{"compound": "MgZr3O", "space_group": "Pm-3m", "method": "WC", "remark": "without LO-TO splitting", "ω_max(Γ) [cm^-1]": 482}
{"compound": "Sc2AlIn", "space_group": "Fm-3m", "method": "HISS", "bulk modulus B [GPa]": 78}
{"compound": "IrRu3 intermetallic", "space_group": "Cmmm", "method": "DFT-r2SCAN", "V/N [Å^3/atom]": 13.7}
{"compound": "cesium neodymium selenide CsNdSe2", "space_group": "R-3m", "method": "DFT-HSE06", "largest on-site spin moment [μB]": 3.006}
{"compound": "anhydrite (CaSO4)", "system": "uniaxial strain ∥ [100]: -0.8%", "method": "DFT (LDA)", "strain energy E_s [meV/atom]": 0.326, "uniaxial stress (tension positive) [GPa]": -1.202}
{"compound": "AlBeSiP3", "space_group": "Cc", "method": "PET-OMat-S+D3(BJ) (machine-learned potential)", "V/N [Å^3/atom]": 17.5}
{"compound": "OsCs2O2F4", "space_group": "C2/m", "system": "uniaxial strain ∥ [001]: -1.2%", "method": "DFT-HSE06", "computed electronic band gap [eV]": 3.17}
{"compound": "L12 PtCu3", "method": "DFT-HSE06", "V/N [Å^3/atom]": 12.8}
{"compound": "indium aluminum arsenide In6AlAs7", "space_group": "I-4m2", "method": "DFT-PBEsol", "elastic tensor component C44 [GPa]": 36.73, "Poisson's ratio from the Hill-averaged bulk and shear moduli": 0.292, "estimated Vickers hardness (empirical correlation) [GPa]": 4.191, "isotropic aggregate V_P [km/s]": 4.193, "aggregate shear-wave velocity V_S [km/s]": 2.272, "elastic-constant Debye temperature T_D [K]": 250.5}
{"compound": "PbKSeI", "space_group": "R3m", "method": "PET-MAD-S 1.6 (machine-learned potential)", "remark": "without LO-TO splitting", "ω_max(Γ) [cm^-1]": 136}
{"compound": "OsHI6", "space_group": "C2/m", "system": "at 2 GPa", "method": "HSE06+D3(BJ)", "computed electronic band gap [eV]": 0.00}
{"compound": "Ag3SiF7", "space_group": "Cm", "system": "+1.5% biaxial strain in the (100) plane", "method": "DFT-PBEsol", "distance from F to its farthest first-shell neighbor [Å]": 2.218, "perpendicular strain ε_⊥ along the (100) normal [%]": -1.645}